Ba2LuAg3O6 (space group No. 123) was studied in SevenNet-l3i5 (machine-learned potential), where its volume equals 17 Å³ per atom.